Q: What does optB86b-vdW give for B2 TiRu [No. 221] (+6.75% [001]/[110] shear strain) (remark: without LO-TO splitting)?
A: The highest zone-center phonon is 248 cm⁻¹.

Task: estimate the DFT (PBEsol) result for paramontroseite VO2 (+3.6% [001]/[100] shear strain) (remark: without LO-TO splitting).
Answer: highest zone-center phonon 649 cm⁻¹
Measurements on unstrained VO2 (low-temperature phase, P21/c) find a highest zone-centre phonon of 710 cm⁻¹ (infrared-active, E perpendicular to a_m, infrared spectroscopy).

Q: What does DFT (r2SCAN) give for SrIrNi [No. 74] (remark: without LO-TO splitting)?
A: The highest zone-center phonon is 193 cm⁻¹.

Q: What does DFT (PBEsol) give for InAl5 [No. 123] (remark: without LO-TO splitting)?
A: The highest zone-center phonon is 309 cm⁻¹.

Task: estimate the hybrid DFT (HSE06) result for La2TeS [No. 194] (remark: without LO-TO splitting).
Answer: highest zone-center phonon 275 cm⁻¹

Q: What does hybrid DFT (HSE06) give for D03 Fe3Ga (at 6 GPa) (remark: without LO-TO splitting)?
A: The highest zone-center phonon is 290 cm⁻¹.

Q: What does DFT (r2SCAN) give for Na2ZnSiS2Se2 [No. 42] (ε_biax = +2.4% in the (010) plane) (remark: without LO-TO splitting)?
A: The highest zone-center phonon is 474 cm⁻¹.

Task: estimate the DFT (r2SCAN) result for Cd3HgTl4Cl4 [No. 121] (ε_biax = +2.4% in the (001) plane) (remark: without LO-TO splitting).
Answer: highest zone-center phonon 111 cm⁻¹

Q: What does DFT (PBEsol) give for Fe5Ga [No. 65] (remark: without LO-TO splitting)?
A: The highest zone-center phonon is 318 cm⁻¹.

Q: What does MACE-MPA-0 (machine-learned potential) give for NaGdSe2 [R-3m] (remark: without LO-TO splitting)?
A: The highest zone-center phonon is 171 cm⁻¹.

Task: estimate the PET-MAD-S 1.6 (machine-learned potential) result for BaGeF6 [No. 225] (remark: without LO-TO splitting).
Answer: highest zone-center phonon 648 cm⁻¹

Q: What does DFT (r2SCAN) give for MgGaTlSe2Te2 [No. 5] (+4.5% [001]/[010] shear strain) (remark: without LO-TO splitting)?
A: The highest zone-center phonon is 259 cm⁻¹.